Simulation summary

PBEsol+D3(BJ) run on γ-gallium monoselenide (space group R3m), isolated sheet, 2 layers finished: electron affinity = 3.79 eV; vs lab value: GaSe (phase not stated): electron affinity 3.35 eV
GGA-PBEsol run on MgSc (space group R-3m), neutral Mg monovacancy, 32-atom cell finished: mean outward shift of the defect site's first shell of neighbours = -0.018 Å, largest shift of a host atom = 0.021 Å
DFT-LDA run on Hf2GeSi3N8 (space group Cm) (remark: doubtful: it includes the strain energy of another functional's geometry) finished: energy of formation = -1.36 eV/atom
GGA-PBEsol run on AgAl (space group R-3m), neutral native Ag interstitial, 32-atom cell finished: largest shift of a host atom = 0.571 Å
r2SCAN meta-GGA run on NbSSe (space group P6_3mc) finished: density of states at the Fermi level = 0.966 states/eV per atom
GGA-PBEsol run on TiWSi4 (space group F222), (110) face, 4.0 Å film finished: surface energy = 2.18 J/m2
GGA-PBEsol run on M'-type yttrium orthotantalate, La at the Y position, 1 in 4 finished: substitution energy = 0.42 eV
PBE+D3(BJ) run on zinc blende gallium monophosphide (space group F-43m), neutral Ga-on-P antisite, 32-atom cell, Ga-rich (remark: doubtful: it includes the strain energy of another functional's geometry) finished: defect formation energy = 1.96 eV
r2SCAN meta-GGA run on lanthanum yttriate (space group R32), Ba at the Y position, 1 in 6 finished: lattice constant a = 6.079 Å, lattice constant c = 15.44 Å, mean distance from the doped site to its 6 nearest neighbours = 2.695 Å, change in volume per atom = 2.788 %
LAK run on Bi3SbS2Te4, sheet (remark: doubtful) finished: electron affinity = 4.00 eV
PBEsol+D3(BJ) run on Ga2AlP3 (space group I-4m2), (100) face, 5.8 Å film finished: ionization energy = 5.51 eV
r2SCAN+D4 run on monoclinic dilithium sulfate, (001) face, 8.0 Å film finished: electron affinity = 0.89 eV
revPBE run on ordered Mg0.5Hg0.5S (space group R3m) finished: hole mass (harmonic mean over directions) = 0.302 m_e
r2SCAN meta-GGA run on TiMoAl10 (space group R-3), Ge substituting for Al (next to 9 Al and 3 Ti), 1 in 40 finished: substitution energy = 0.40 eV
GGA-PBEsol run on ordered Cd0.5Zn0.5Te (space group P3m1) finished: lattice constant a = 4.419 Å, lattice constant c = 7.320 Å, density = 5.807 g/cm³, mean distance to the nearest neighbour = 2.678 Å, mean distance from Zn to its 4 nearest neighbours = 2.665 Å
DFT-LDA run on CoAgCu2 (space group P3m1) finished: net moment = 0.41 μB/atom